DFT results

At the LAK on r2SCAN geometries level, an O atom (bonded to 2 In and 1 Ga; 3.24 Å from the defect) at interstitial H (charge -1; as H on metal; nearest metals Ga at 1.6 Å, Zn at 2.4 Å, In at 2.7 Å, In at 3.3 Å and In at 3.3 Å) in amorphous In-Ga-Zn oxide (In:Ga:Zn = 2:1:1) (remark: such values missed their lab check; a learned potential made the glass; usually not the lowest form at this charge) shows a ¹⁷O quadrupole coupling C_Q (eQV_zz/h) of 4.43 MHz.
According to RPBE at r2SCAN's lattice, N at an interstitial site next to Sn at the Hf position in monoclinic HfO2 (charge +2, C1 symmetry, local vibrational mode: the 2nd highest of 2, an asymmetric O-N-O stretch) (remark: its lab check passed, but had no case like this) has an ω_harm of 894 cm⁻¹.
At the HSE06 on r2SCAN geometries level, a Ga atom (neighbours O at 1.87, 1.87, 1.93, 1.96 and 2.09 Å; nearest metal Ga at 2.96 Å; 4.58 Å from the defect) at an O vacancy holding one H (charge 0; as H on metal; the missing O was bonded to 3 Ga; nearest metals Ga at 1.8 Å, Ga at 2.0 Å, Ga at 2.2 Å, Ga at 3.2 Å and Ga at 3.3 Å) in a-Ga2O3 (remark: not checked against measurements; a learned potential made the glass; this method's Ga and In couplings were 30 to 70% too small in two measured radicals; the isotropic part lacks core polarization; this form is never the stable one in HSE06) shows a Fermi contact term of the ⁶⁹Ga nucleus of 31.5 MHz, a ⁶⁹Ga principal hyperfine coupling (smallest in magnitude) of 30.6 MHz, a ⁶⁹Ga HFC tensor principal value of intermediate magnitude of 31.5 MHz and a principal ⁶⁹Ga HFCC (largest in magnitude) of 32.6 MHz.
According to RPBE on r2SCAN+rVV10 geometries, a shorted capacitor of wurtzite AlN (0001) between Ti-ended TiN(111) electrodes (16 cation planes thick, rock-salt TiN strained to fit the film, abrupt single-domain model) (remark: the same calculation in r2SCAN+rVV10 missed its lab check; sensitive to spin; includes any change in the interface's bonding) has an electron barrier with polarization pointing away from the electrode minus that with it pointing toward the electrode of -0.33 eV.
According to LAK, ZrNiSb (space group Pnma) (r²SCAN meta-GGA geometry, axes labelled c, a, b from longest to shortest) has a Sharvin conductance per unit area through the (111) plane of 0.343 ×10¹⁵ S/m².
According to scalar-relativistic Hartree-Fock, an isolated neutral Ne–Kr atom pair (zero of energy at infinitely separated atoms, lowest electronic state obtained) (remark: the same calculation in r2SCAN missed its lab check on noble gases' repulsion below 80 eV) has an interaction energy at a separation of 0.45 Å of 1012.9 eV, an interaction energy at a separation of 0.5 Å of 759.1 eV, an interaction energy at a separation of 0.6 Å of 448.9 eV, an interaction energy at a separation of 0.7 Å of 266.6 eV, an interaction energy at a separation of 0.8 Å of 160.2 eV and an interaction energy at a separation of 0.9 Å of 100.0 eV.
At the non-spin-polarized r2SCAN+rVV10//rev-vdW-DF2 in VASP level, the reaction Ta(NH3)Cl2* → Ta(NH3)Cl* + Cl* on ε-TaN(10-11) (remark: the same calculation in rev-vdW-DF2 missed its lab check; these minima needn't be the lowest) shows a forward energy barrier measured from the nearest reactant-side minimum along the reaction path of 0.066 eV and a reverse activation barrier from the local minimum immediately after the transition state of 0.587 eV.
At the r2SCAN+rVV10 level, the reaction Si-H + NH3 → Si-NH2 + H2 of one molecule with one Si-H bond in a-SiCN:H with 21 at.% H (modeled as Si46N32C26H28) (at one 1.49 Å bond picked for a low product, with the attacked Si bonded to 1 H, 2 N and 1 C, and the leaving H to 1 Si) (remark: barely checked against measurements; the glass is a bond-switching model; this glass's gap and easiest reactions may be those of defects; probably about 0.2 eV too low, to judge by coupled cluster on molecules) shows a transition state energy E_TS (referenced to the free gas and pristine glass) of 0.92 eV and a barrier height from the molecule's lowest-energy configuration adjacent to the bond of 1.33 eV.
At the DFT-r2SCAN level, an O atom (bonded to 2 Ga and 1 Zn; 3.46 Å from the defect) at interstitial H (charge -1; as a hydroxyl; nearest metals Ga at 2.3 Å, Zn at 2.5 Å, Zn at 2.8 Å, Zn at 2.9 Å and Zn at 3.0 Å) in non-crystalline Ga-Zn oxide of metal composition Ga:Zn = 1:1 (remark: not checked against measurements; a learned potential made the glass; metals trap two of the electrons, and in HSE06 such forms are almost never as stable as charge +1; includes a lasting rearrangement of the glass; without the cell's charged background, about 0.2 eV higher per unit of positive charge; with the core hole its sign may differ) shows an initial-state O 1s core-level binding energy shift relative to the O average in the defect-free film of -0.33 eV and an O 1s BE shift (initial state only, same atom, defective minus pristine) of 0.42 eV.
According to r2SCAN+rVV10, 2L MoSe2 (3R, AbA/BcB) (registry given bottom first, anions in caps, applied E_z = D/ε0 with z pointing up, frozen ions) (remark: not checked against measurements) has an electronic contribution to the vertical polarizability per unit area over ε_0 (field derivative of the potential step) of 11.13 Å.
At the scalar-relativistic CCSD(T) level, an isolated neutral Ar–Cs atom pair (energy: CM frame, scattering: classical, potential: repulsive part, state: lowest found) (remark: not checked against measurements) shows a transport cross section at 100 eV of 5.32 Å², a transport cross section at 300 eV of 3.03 Å², a transport cross section at 1000 eV of 1.46 Å² and a transport cross section at 3000 eV of 0.704 Å².
According to DFT-r2SCAN, a Si dangling bond (backed by one Ge, one O and one Si) near the interface of HfO2/SiO2 on Si0.75Ge0.25(001) strained to Si (0.6 Å into the Si0.75Ge0.25 from interface 1, the upper (001) face of Si0.75Ge0.25 against SiO2, total charge +1, reaction: Si-H + H on an anion → bare Si + H2) (remark: one path at one site in one model; the reactants have a lower arrangement; the same calculation in HSE06 missed its lab check) has an energy barrier from the initial state to the transition state of 0.17 eV and a reaction energy (negative = exothermic) of -0.13 eV.
According to LAK on r2SCAN geometries, InGaZnO4 (R3m) with Si on 25% of the In sites (3.1×10²¹ cm⁻³) (crystal with Ga and Zn in separate layers, periodic array of neutral dopants, at the undoped r2SCAN lattice, no spin-orbit coupling) (remark: not checked against measurements) has a theoretical bandgap of the undoped material of 1.981 eV.
At the r2SCAN+rVV10//rev-vdW-DF2 level, AlHI2 adsorbed on IrAl(110) exposing both Al and Ir atoms (remark: the same calculation in rev-vdW-DF2 missed its lab check; a bond is so stretched that an adsorbate may be little more than its pieces; some starts fell apart, so it may be short-lived) shows an energy of adsorption (negative = exothermic) of -3.69 eV and a formation energy referenced to solid Al and gas-phase HI and H2 of -5.14 eV.
According to DFT-HSE06, (Nb_WV_S) pair in suspended monolayer 2H-WS2 (remark: not checked against measurements) has a formation energy when neutral (from bcc Nb, bcc W and α-S) of 2.39 eV.
At the r2SCAN+rVV10 level, the reaction Si-O + NH3 → Si-NH2 + H-O of one molecule with one Si-O bond in amorphous organosilicate dielectric (SiCOH) with a CH2 bridge fraction of 0.25 (model composition Si32C16O48H32) (for one 1.62 Å Si–O bond chosen for its low-energy transition state, attacked Si coordinated by 4 O, leaving O by 2 Si, Si–O–Si angle 135°) (remark: not checked against measurements; the glass is a bond-switching model) shows an E(pre-reaction complex) − E(empty glass) − E(free molecule) of -0.21 eV.